Calculated properties

Q: What does r2SCAN give for the W_{Nb} defect (5-fold site) in Nb5Ba2O9 (space group P4/mmm) (1 in 10)?
A: The lattice constant a is 4.171 Å, the lattice constant c is 12.21 Å, the mean distance from the doped site to its 5 nearest neighbours is 2.076 Å and the change in volume per atom is -0.698 %.

Q: What does WC give for the (010) surface of CrPd2Au6 (space group C2/m) (7.9 Å film) (remark: not the ground state)?
A: The net moment is 0.49 μB per atom.

Q: What does HSE06 give for the (110) surface of MgScAu2 (space group Fm-3m) (11.7 Å film) (remark: doubtful: it includes the strain energy of another functional's geometry)?
A: The surface energy is 1.11 J/m².

Task: estimate the r2SCAN result for Cd3Mg3S5Te (space group Cm).
Answer: lattice constant a 15.42 Å, lattice constant b 4.189 Å and lattice constant c 9.846 Å